Within r2SCAN+SOC, a neutral native As interstitial (As_i) in rhombohedral Pb2AsI (space group R3m, no. 160) (28-atom cell, from the pure elements) (remark: doubtful: it includes the strain energy of another functional's geometry) is found to have a defect formation enthalpy ΔHf of 1.29 eV.
Within r2SCAN+D3(BJ), a neutral Ca vacancy in CaCO3 (space group P-1) (30-atom cell, from the pure elements) is found to have a defect formation enthalpy ΔHf of 10.76 eV.
Within vdW-DF2, a neutral Pd vacancy in Ca2Pd3Ag (space group R-3m) (24-atom cell, from the pure elements) (remark: doubtful: it includes the strain energy of another functional's geometry) is found to have a defect formation enthalpy ΔHf of 1.29 eV.
Within HSE, a neutral missing Hf atom (v_Hf) (4-fold site) in orthorhombic Ga2IrHf5 (space group Fmmm, no. 69) (32-atom cell, from the pure elements) (remark: doubtful: it includes the strain energy of another functional's geometry) is found to have a defect formation enthalpy ΔHf of 2.00 eV.
Within PET-OMat-S (machine-learned potential), a neutral missing S atom (v_S) (next to 3 Mo) in monoclinic Mo3NbS3Se5 (space group Cm, no. 8) (24-atom cell, from the pure elements) (remark: doubtful: it includes the strain energy of another functional's geometry) is found to have a defect formation enthalpy ΔHf of 3.18 eV.
A neutral missing Bi atom (v_Bi) in monoclinic BiY4AsTe2 (space group P2/m, no. 10) (32-atom cell, from the pure elements) was studied in DFT-LDA (remark: doubtful: it includes the strain energy of another functional's geometry), where its defect formation enthalpy ΔHf equals 3.44 eV.
Neutral antisite Si on the Ge sublattice (Si_Ge) (site 1 of 4) in triclinic GeSiC (space group P1, no. 1) (48-atom cell, from the pure elements) was studied in HSE (remark: doubtful: it includes the strain energy of another functional's geometry), where its defect formation enthalpy ΔHf equals -0.29 eV.
Within SevenNet-l3i5 (machine-learned potential), a neutral F interstitial in UCaO4 (space group R-3m) (24-atom cell, from the pure elements) is found to have a defect formation enthalpy ΔHf of -0.45 eV.
Within optB88-vdW, a neutral missing O atom (v_O) (site 3 of 8) in monoclinic Zn5Cd2MgO8 (space group Pm, no. 6) (32-atom cell, from the pure elements) (remark: doubtful: it includes the strain energy of another functional's geometry) is found to have a defect formation enthalpy ΔHf of 2.37 eV.
A neutral missing W atom (v_W) in tetragonal WTa2ZrC4 (space group I-4m2, no. 119) (32-atom cell, from the pure elements) was studied in optPBE-vdW, where its defect formation enthalpy ΔHf equals 2.32 eV.
Within HSE, a neutral native Te interstitial (Te_i) in monoclinic Bi2Ba2O2Te3 (space group C2/m, no. 12) (27-atom cell, from the pure elements) (remark: doubtful: it includes the strain energy of another functional's geometry) is found to have a defect formation enthalpy ΔHf of 1.98 eV.
A neutral missing Ge atom (v_Ge) (site 2 of 4) in monoclinic Ge2Si (space group C2, no. 5) (24-atom cell, Si-rich) was studied in rSCAN (remark: doubtful: it includes the strain energy of another functional's geometry), where its defect formation enthalpy ΔHf equals 2.76 eV.
Within GGA-PBEsol, a neutral Y-on-Mn antisite in YMnCo4 (space group F-43m) (24-atom cell, from the pure elements) is found to have a defect formation enthalpy ΔHf of -0.77 eV.
Within r2SCAN-L, a neutral missing Ir atom (v_Ir) (site 3 of 3) in tetragonal NiIr3Si2 (space group P-4m2, no. 115) (24-atom cell, from the pure elements) (remark: doubtful: it includes the strain energy of another functional's geometry) is found to have a defect formation enthalpy ΔHf of 1.54 eV.
Within MACE-MPA-0 (machine-learned potential), a neutral Rb vacancy in CsRbHgTe (space group F-43m) (32-atom cell, from the pure elements) is found to have a defect formation enthalpy ΔHf of 1.38 eV.
Neutral antisite Al on the Cu sublattice (Al_Cu) (6-fold site) in trigonal AlCuLu (space group P31m, no. 157) (27-atom cell, from the pure elements) was studied in GGA-PBEsol (remark: doubtful), where its defect formation enthalpy ΔHf equals 0.56 eV.
Within HSE, neutral antisite As on the Ni sublattice (As_Ni) in tetragonal Ni2CaSiAs (space group I4mm, no. 107) (25-atom cell, from the pure elements) (remark: doubtful: it includes the strain energy of another functional's geometry) is found to have a defect formation enthalpy ΔHf of 1.78 eV.
Within r²SCAN, a neutral missing Te atom (v_Te) (site 4 of 6) in trigonal PtZrHfTe6 (space group P3m1, no. 156) (36-atom cell, from the pure elements) (remark: doubtful: it includes the strain energy of another functional's geometry) is found to have a defect formation enthalpy ΔHf of 1.59 eV.
Within r²SCAN, a neutral Ge-on-Sn antisite in SnSi5C4Ge2 (space group Pmm2) (48-atom cell, from the pure elements) is found to have a defect formation enthalpy ΔHf of -0.65 eV.
A neutral missing Sc atom (v_Sc) (12-fold site) in monoclinic CoSc4Sb (space group C2/c, no. 15) (24-atom cell, from the pure elements) was studied in r2SCAN+SOC (remark: doubtful: it includes the strain energy of another functional's geometry), where its defect formation enthalpy ΔHf equals 2.05 eV.
Within PET-OMat-S (machine-learned potential), neutral antisite Mn on the Fe sublattice (Mn_Fe) in orthorhombic FeMnB2 (space group Amm2, no. 38) (24-atom cell, from the pure elements) is found to have a defect formation enthalpy ΔHf of -0.33 eV.
Within r²SCAN, a neutral missing Y atom (v_Y) in monoclinic ScY2La3Te6 (space group C2/m, no. 12) (36-atom cell, from the pure elements) is found to have a defect formation enthalpy ΔHf of 0.81 eV.
A neutral Ge interstitial in SnGeSeTe (space group P3m1) (48-atom cell, from the pure elements) was studied in TPSS (remark: doubtful: it includes the strain energy of another functional's geometry), where its defect formation enthalpy ΔHf equals 2.33 eV.
A neutral missing H atom (v_H) in triclinic HSbS2 (space group P-1, no. 2) (32-atom cell, from the pure elements) was studied in rVV10, where its defect formation enthalpy ΔHf equals 1.09 eV.
Within r2SCAN+SOC, a neutral missing Zr atom (v_Zr) (6-fold site) in monoclinic SnAlZr10Sb4 (space group C2, no. 5) (32-atom cell, from the pure elements) (remark: doubtful: it includes the strain energy of another functional's geometry) is found to have a defect formation enthalpy ΔHf of 1.62 eV.
Within r²SCAN, a neutral missing O atom (v_O) (site 2 of 4) in monoclinic AsNbO4 (space group Pc, no. 7) (24-atom cell, from the pure elements) is found to have a defect formation enthalpy ΔHf of 4.63 eV.
Within HSE, a neutral Al vacancy (13-fold site) in CoAl3 (space group Cmcm) (24-atom cell, Co-rich) (remark: doubtful: it includes the strain energy of another functional's geometry) is found to have a defect formation enthalpy ΔHf of 1.29 eV.
Within r²SCAN, neutral antisite In on the Au sublattice (In_Au) (next to 6 Au, 1 In, 3 Mg and 4 Sc) in rhombohedral InAu4Sc2Mg (space group R-3m, no. 166) (32-atom cell, from the pure elements) is found to have a defect formation enthalpy ΔHf of 0.75 eV.
Within GGA-PBEsol, a neutral native N interstitial (N_i) in tetragonal Ga2CaSiN4 (space group I-42m, no. 121) (32-atom cell, from the pure elements) is found to have a defect formation enthalpy ΔHf of 3.49 eV.
A neutral W vacancy in Ta2WSi2 (space group P4/mbm) (30-atom cell, from the pure elements) was studied in MS1 (remark: doubtful: it includes the strain energy of another functional's geometry), where its defect formation enthalpy ΔHf equals 1.77 eV.
Within PET-MAD-S 1.6 (machine-learned potential), a neutral missing Ge atom (v_Ge) in tetragonal Co2CaSiGe (space group I4mm, no. 107) (25-atom cell, from the pure elements) is found to have a defect formation enthalpy ΔHf of 3.28 eV.
Within PET-MAD-S 1.6 (machine-learned potential), a neutral Ti-on-Zn antisite in TiPtNiZn (space group I-4m2) (32-atom cell, from the pure elements) is found to have a defect formation enthalpy ΔHf of 0.52 eV.